{"compound": "Hf3Cu4SiGe", "space_group": "P-6", "method": "r²SCAN-L", "density of states within about 0.2 eV of the Fermi level [states/eV per atom]": 0.319}
{"compound": "Li2 O7 Si3", "space_group": "No. 57", "system": "uniaxial strain ε = -1.6% along [100]", "method": "r²SCAN", "remark": "doubtful", "hole mass (harmonic mean over directions) [m_e]": 5.058}
{"compound": "Ga2 Mg1 N4 Sn1", "space_group": "No. 25", "method": "PET-OMAD-S (machine-learned potential)", "lowest optical phonon at the zone centre (negative if imaginary) [cm⁻¹]": 127.6}
{"compound": "Cl5 Mo1 O1 Rb2", "space_group": "No. 107", "system": "with the lattice vectors of K2MoOCl5", "method": "r²SCAN", "hole mass (harmonic mean over directions) [m_e]": 2.280, "largest spin moment on one atom [μB]": 0.876}
{"compound": "Ge2 V1", "space_group": "No. 139", "method": "PBEsol+DMFT", "largest lasting moment of a d shell in the paramagnet [μB]": 0.201, "largest instantaneous moment of a d shell [μB]": 1.901, "mass enhancement of the quasiparticles": 1.248}
{"compound": "Fe3 Ir2 Ni5", "space_group": "No. 156", "system": "uniaxial strain ε = +1.5% along [0001]", "method": "GGA-PBEsol", "calculated band gap [eV]": 0.00}
{"compound": "Fe5GaSn2", "space_group": "P4/mmm", "method": "GGA-PBEsol", "density [g/cm³]": 9.117, "mean distance to the nearest neighbour [Å]": 2.550, "lattice constant a [Å]": 6.095, "lattice constant c [Å]": 5.750, "mean distance from the Sn site to its 8 nearest neighbours [Å]": 2.619}
{"compound": "Sc4 Se1 Zr1", "space_group": "No. 15", "method": "MACE-MPA-0 (machine-learned potential)", "volume [Å³ per atom]": 24.2}
{"compound": "Ga4 Mg3 Pt2", "space_group": "No. 12", "method": "r²SCAN", "formation energy [eV per atom]": -0.60}
{"compound": "ordered TiTa0.5Nb0.5Co2Al2", "space_group": "No. 8", "system": "ε_biax = +3% in the (001) plane", "method": "r²SCAN", "lattice constant a [Å]": 6.034, "lattice constant b [Å]": 8.763, "lattice constant c [Å]": 6.616, "density [g/cm³]": 6.954, "mean distance to the nearest neighbour [Å]": 2.482, "shortest distance from Ta to its first shell of neighbours [Å]": 2.588}
{"compound": "Fe1 Ge3 Mn2", "space_group": "No. 65", "method": "GGA-PBEsol", "bulk modulus [GPa]": 156}
{"compound": "Ca1 Cl5 Mn1", "space_group": "No. 15", "method": "HISS", "largest spin moment on one atom [μB]": 3.892}
{"compound": "ordered CdSe0.25Te0.25S0.5", "space_group": "No. 38", "system": "ε_biax = +0.8% in the (100) plane", "method": "GGA-PBEsol", "energy relative to the unstrained cell [meV/atom]": 0.769, "mean in-plane stress, positive in tension [GPa]": 0.653}
{"compound": "C2 In4 S1 Sn1", "space_group": "No. 187", "method": "GGA-PBEsol", "formation energy [eV per atom]": 0.50}
{"compound": "tetragonal zircon BiVO4", "space_group": "No. 141", "system": "ε_biax = +1.6% in the (100) plane", "method": "HSE", "calculated smallest direct gap [eV]": 3.946, "energy relative to the unstrained cell [meV/atom]": 5.926, "mean in-plane stress, positive in tension [GPa]": 3.900}
{"compound": "Fe2 N1 S3", "space_group": "No. 9", "method": "r²SCAN+rVV10", "density of states within about 0.4 eV of the Fermi level [states/eV per atom]": 0.183, "spin polarisation near the Fermi level [%]": -65.03, "largest spin moment on one atom [μB]": 0.474, "energy relative to the Pm order [meV/atom]": -24.60}
{"compound": "Hf1 Se1", "space_group": "No. 63", "method": "LAK", "density of states within about 0.4 eV of the Fermi level [states/eV per atom]": 0.297}
{"compound": "Be1 N2 Pb1", "space_group": "No. 122", "system": "with the lattice vectors of BeGeN2", "method": "HSE", "calculated smallest direct gap [eV]": 1.670, "shear modulus (Hill average) [GPa]": 88.08, "Young's modulus (Hill average) [GPa]": 245.3, "elastic constant C11 [GPa]": 454.5, "elastic constant C12 [GPa]": 372.8, "elastic constant C13 [GPa]": 334.4}
{"compound": "Ag1 Ti2", "space_group": "No. 139", "method": "EAM (force field)", "volume [Å³ per atom]": 17.9}
{"compound": "Al5 Co1 Mo1 Ti3", "space_group": "No. 99", "method": "r²SCAN", "formation energy [eV per atom]": -0.39}
{"compound": "Ag2 Ba1 Ge1 S1 Se3", "space_group": "No. 8", "system": "uniaxial strain ε = -0.75% along [100]", "method": "HSE", "lattice constant a [Å]": 8.367, "lattice constant b [Å]": 10.06, "lattice constant c [Å]": 6.482, "density [g/cm³]": 5.496, "mean distance to the nearest neighbour [Å]": 2.510, "shortest distance from Ge to its first shell of neighbours [Å]": 2.213}
{"compound": "Au1 Ba1 P1", "space_group": "No. 187", "method": "PET-OMat-S (machine-learned potential)", "remark": "without LO-TO splitting", "highest zone-center phonon frequency [cm⁻¹]": 164}
{"compound": "Se1 Te1 Zr1", "space_group": "No. 24", "system": "uniaxial strain ε = +1% along [010]", "method": "HSE", "calculated band gap [eV]": 1.76}
{"compound": "Ag4 Sr1 Zn1", "space_group": "No. 187", "method": "HSE", "remark": "without LO-TO splitting", "highest zone-center phonon frequency [cm⁻¹]": 179}